Computed values

Compound  Case  Method  Remark  Result
amorphous HfO2 with 6.7 OH per nm²  H2O adsorbed on a full inhibitor layer of 2,2,6,6-tetramethyl-3,5-heptanedione (enol) (bound by Hthd + OH* → C11H19O2* + H2O; 1.7 per nm²), 1.19 nm² cell  transition-state theory on optB88-vdW//r2SCAN+rVV10  r2SCAN+rVV10 missed its lab check on layers' densities and losses; one patch of a glass that a learned potential made  Arrhenius activation energy of molecular desorption (250 °C) 1.02 eV; log10 of the rate constant of molecular desorption in s⁻¹ (150 °C) 4.7; log10 of the rate constant of molecular desorption in s⁻¹ (250 °C) 7.1; log10 of the rate constant of molecular desorption in s⁻¹ (350 °C) 8.6; log10 of the rate constant of molecular desorption in s⁻¹ (450 °C) 9.7
OCH3-terminated α-cristobalite SiO2(101) (4.9 OCH3/nm²)  Mo(CO)6 adsorbed, 1.63 nm² supercell, gas pressure 10 Pa  transition-state theory on HSE06-D3(BJ)//r2SCAN+rVV10  not checked against measurements; a lower, reacted state exists  log10 of the equilibrium fractional coverage by the intact molecule, ignoring reactions (250 °C) -8.7
clean Ru(0001)  reaction TiI4 → TiI3* + I* at a full inhibitor layer of aniline (bound by aniline → C6H6N* + ½ H2; 1.9 per nm²), cell footprint 1.57 nm²  optB88-vdW//r2SCAN+rVV10  not checked against measurements; from a constrained structure, not a true saddle; other bonds change too; the inhibitors move aside, over an unknown barrier  transition-state energy (relative to the separated reactants) -4.21 eV
clean TiN(100)  reaction Mo(MeCp)(CO)2(NO) → O* + C8H7MoNO2* (Mo(MeCp)(CO)2(NO) = dicarbonyl(methylcyclopentadienyl)(nitrosyl)molybdenum) at a full inhibitor layer of aniline (bound by aniline → C6H6N* + ½ H2; 4.5 per nm²), 1.78 nm² supercell, gas pressure 10 Pa  transition-state theory on optB88-vdW//r2SCAN+rVV10  not checked against measurements; from a constrained structure, not a true saddle; its electronic state is in doubt; with estimated vibrations  Arrhenius activation energy of the reaction from the adsorbed state (250 °C) 3.54 eV; log10 of the rate constant of the reaction from the adsorbed state in s⁻¹ (250 °C) -23.6